DFT results

* diamond-cubic Ge [Fd-3m], N on a lattice site, at the experimental lattice parameter, q = +1, point group Td: HSE06 N–Ge separation averaged over 4 neighbours of the defect's nitrogen atom (64-site supercell, single-k-point sampling) 2.127 Å